Calculated properties

Q: What does r2SCAN give for C40 NbSi₂?
A: The nearest neighbours (Si–Si) is 2.56 Å and the nearest neighbours (Nb–Si) is 2.61 Å.

Task: estimate the r2SCAN result for K4RuH6 (R-3c).
Answer: nearest neighbours (Ru–H) 1.76 Å and nearest neighbours (K–H) 2.64 Å

Task: estimate the r2SCAN result for SrPd9Ga3 (C2/m).
Answer: nearest neighbours (Pd–Ga) 2.51 Å and nearest neighbours (Sr–Pd) 3.11 Å

Task: estimate the r2SCAN+U result for Mn5V2O8(OH)4 (C2/m).
Answer: nearest neighbours (O–H) 0.97 Å, nearest neighbours (V–O) 1.72 Å and nearest neighbours (Mn–O) 2.09 Å

Q: What does r2SCAN+U give for K₂BiPuO₆ (Fm3̄m, no. 225)?
A: The nearest neighbours (Pu–O) is 2.01 Å, the nearest neighbours (Bi–O) is 2.29 Å and the nearest neighbours (K–O) is 3.04 Å.

Task: estimate the r2SCAN result for SrCuPuSe₄ (P2₁/m, no. 11).
Answer: nearest neighbours (Cu–Se) 2.35 Å, nearest neighbours (Pu–Se) 2.86 Å and nearest neighbours (Sr–Se) 3.07 Å

Q: What does r2SCAN give for Cs₄V₂O₇ (C2/m, no. 12)?
A: The nearest neighbours (V–O) is 1.68 Å and the nearest neighbours (Cs–O) is 2.95 Å.

Task: estimate the r2SCAN result for BaCuAmS₃ (Cmcm, no. 63).
Answer: nearest neighbours (Cu–S) 2.32 Å, nearest neighbours (Am–S) 2.75 Å and nearest neighbours (Ba–S) 3.18 Å

Task: estimate the r2SCAN result for RhCu5Au6 (Immm).
Answer: nearest neighbours (Cu–Au) 2.66 Å and nearest neighbours (Rh–Au) 2.76 Å

Task: estimate the r2SCAN result for Ba2AgOsO6 (I4/m).
Answer: nearest neighbours (Os–O) 1.88 Å, nearest neighbours (Ag–O) 2.34 Å and nearest neighbours (Ba–O) 2.73 Å

Task: estimate the r2SCAN+rVV10 result for hexagonal CsCuCl₃ (P6₁22, no. 178).
Answer: nearest neighbours (Cu–Cl) 2.29 Å and nearest neighbours (Cs–Cl) 3.57 Å

Q: What does r2SCAN+rVV10 give for La₃PSe₂ (C2/c, no. 15)?
A: The nearest neighbours (La–P) is 2.95 Å and the nearest neighbours (La–Se) is 3.03 Å.

Q: What does r2SCAN give for BaInSi (P6₃/mmc, no. 194)?
A: The nearest neighbours (In–Si) is 2.66 Å, the nearest neighbours (Ba–Si) is 3.49 Å and the nearest neighbours (Ba–In) is 3.52 Å.

Q: What does r2SCAN give for Ca3Au2 (R-3)?
A: The nearest neighbours (Ca–Au) is 3.00 Å.

Q: What does r2SCAN give for YSc5Pd6 (Cmmm)?
A: The nearest neighbours (Sc–Pd) is 2.81 Å and the nearest neighbours (Y–Pd) is 2.94 Å.

Task: estimate the r2SCAN result for ZnSnP₄O₁₂ (C2/c, no. 15).
Answer: nearest neighbours (P–O) 1.48 Å, nearest neighbours (Zn–O) 1.97 Å and nearest neighbours (Sn–O) 2.52 Å

Task: estimate the r2SCAN result for Cs₃Rb₂KF₆ (C2/m, no. 12).
Answer: nearest neighbours (K–F) 2.74 Å, nearest neighbours (Rb–F) 2.83 Å and nearest neighbours (Cs–F) 2.95 Å

Task: estimate the r2SCAN result for VMoCrMn (F4̄3m, no. 216).
Answer: nearest neighbours (Mo–Cr) 2.57 Å, nearest neighbours (V–Cr) 2.57 Å and nearest neighbours (V–Mn) 2.57 Å

Q: What does r2SCAN+rVV10 give for SrZnBi₂ (Pnma, no. 62)?
A: The nearest neighbours (Zn–Bi) is 2.85 Å, the nearest neighbours (Bi–Bi) is 3.08 Å and the nearest neighbours (Sr–Bi) is 3.45 Å.

Task: estimate the r2SCAN result for Y₅Ag₂Sb (I4/mcm, no. 140).
Answer: nearest neighbours (Y–Ag) 3.04 Å and nearest neighbours (Y–Sb) 3.28 Å

Q: What does r2SCAN give for Sc₃HfAg₂ (P4/mmm, no. 123)?
A: The nearest neighbours (Sc–Ag) is 2.94 Å and the nearest neighbours (Sc–Hf) is 3.18 Å.

Task: estimate the r2SCAN result for Co2SiP (P21/c).
Answer: nearest neighbours (Co–P) 2.18 Å and nearest neighbours (Co–Si) 2.25 Å

Task: estimate the r2SCAN+rVV10 result for LaAg2Bi2 (Cmcm).
Answer: nearest neighbours (Ag–Ag) 2.82 Å, nearest neighbours (Ag–Bi) 2.95 Å, nearest neighbours (Bi–Bi) 3.25 Å and nearest neighbours (La–Bi) 3.36 Å

Q: What does r2SCAN give for La₃O₄Br (Cmcm, no. 63)?
A: The nearest neighbours (La–O) is 2.31 Å and the nearest neighbours (La–Br) is 3.35 Å.

Task: estimate the r2SCAN+rVV10 result for BaAg₂SiSe₃S (Cm, no. 8).
Answer: nearest neighbours (Si–S) 2.12 Å, nearest neighbours (Si–Se) 2.27 Å, nearest neighbours (Ag–S) 2.60 Å and nearest neighbours (Ba–S) 3.31 Å

Task: estimate the r2SCAN result for VFeCo (I4mm).
Answer: nearest neighbours (Fe–Co) 2.48 Å and nearest neighbours (V–Fe) 2.50 Å

Q: What does r2SCAN+rVV10 give for RbGdCuS3 (Cmcm)?
A: The nearest neighbours (Cu–S) is 2.28 Å, the nearest neighbours (Gd–S) is 2.72 Å and the nearest neighbours (Rb–S) is 3.36 Å.

Q: What does r2SCAN give for Ti₂Ni₂₁B₆ (Fm3̄m, no. 225)?
A: The nearest neighbours (Ni–B) is 2.05 Å, the nearest neighbours (Ni–Ni) is 2.36 Å and the nearest neighbours (Ti–Ni) is 2.39 Å.

Q: What does r2SCAN give for YHfRhIr (F4̄3m, no. 216)?
A: The nearest neighbours (Hf–Rh) is 2.89 Å, the nearest neighbours (Y–Ir) is 2.89 Å and the nearest neighbours (Y–Rh) is 2.89 Å.

Q: What does r2SCAN give for CeIrIn5 (P4/mmm)?
A: The nearest neighbours (Ir–In) is 2.77 Å, the nearest neighbours (In–In) is 2.94 Å and the nearest neighbours (Ce–In) is 3.28 Å.

Q: What does r2SCAN give for changchengite (BiIrS)?
A: The nearest neighbours (Ir–S) is 2.46 Å and the nearest neighbours (Bi–S) is 2.64 Å.

Q: What does r2SCAN give for BaPtSn₃ (I4mm, no. 107)?
A: The nearest neighbours (Pt–Sn) is 2.65 Å and the nearest neighbours (Ba–Sn) is 3.61 Å.